With r2SCAN, we obtain for manganese substituted for titanium at the (011) twin boundary in C54-structured TiSi2 (one solute atom per 1.13 nm², with a the shortest axis and c the longest) (remark: not checked against measurements) an energy change on moving the solute from a substitutional site in bulk TiSi2 to the most stable segregation site of 0.03 eV.
Calculations on B substituting for Si at the coincidence interface of C54 TiSi2(001) with Ti-terminated TiN(111) (one solute atom per 1.38 nm², matched at 7:19 surface cells, rotated by 4.2°, TiN strained by -3.1% and -3.6%, with a the shortest axis and c the longest) with r2SCAN (remark: not checked against measurements; an idealized interface, with no sites tried inside the TiN; the host has moments that may be an artifact; the interface was relaxed in a higher electronic state; the solute relaxes over 1 Å off that site) yield an energy change on moving the solute from a substitutional site in bulk TiSi2 to the most stable segregation site of -1.23 eV.
Calculations on C substituting for Si at the coincidence interface of C54 TiSi2(001) with Si-terminated 3C-SiC(111) (substituting for Si 0.7 Å from the interface plane, one solute atom per 0.59 nm², matched at 3:7 surface cells, rotated by 10.7°, SiC strained by 1.6% and 1%, with a the shortest axis and c the longest) with r2SCAN (remark: not checked against measurements; an idealized interface, with no sites tried inside the SiC; the solute relaxes over 1 Å off that site) yield an E_seg relative to a substitutional site in bulk TiSi2 (negative if bound) of -1.48 eV.
With r2SCAN, we obtain for S substituting for Si at the metastable form of the coincidence interface of C54 TiSi2(001) with N-terminated wurtzite AlN(000-1) (one solute atom per 0.79 nm², matched at 4:9 surface cells, rotated by 0.1°, AlN strained by 2.5% and 1.9%, with a the shortest axis and c the longest) (remark: not checked against measurements; an idealized interface, with no sites tried inside the AlN; the clean interface may be only metastable; the solute relaxes over 1 Å off that site) an energy change on moving the solute from a substitutional site in bulk TiSi2 to the most stable segregation site of -0.61 eV.
With r2SCAN, we obtain for Cl substituting for Ti at the coincidence interface of C54 TiSi2(001) with Ru(0001) (one solute atom per 0.79 nm², matched at 1:3 surface cells, rotated by 29.9°, Ru strained by 2% and 1.4%, with a the shortest axis and c the longest) (remark: not checked against measurements; an idealized interface, with no sites tried inside the Ru) an energy change on moving the solute from a substitutional site in bulk TiSi2 to the most stable segregation site of -1.05 eV.
With PBEsol, we obtain for S substituting for Ti at the coherent interface of C54 TiSi2(001) with O-terminated α-quartz SiO2(0001) (one solute atom per 0.59 nm², matched at 1:1 surface cells, rotated by 0.1°, SiO2 strained by -2.9% and -3.4%, with a the shortest axis and c the longest) (remark: not checked against measurements; an idealized interface, with no sites tried inside the SiO2; a lower, rearranged form isn't counted; the solute relaxes over 1 Å off that site) an energy change on moving the solute from a substitutional site in bulk TiSi2 to the most stable segregation site of -2.39 eV.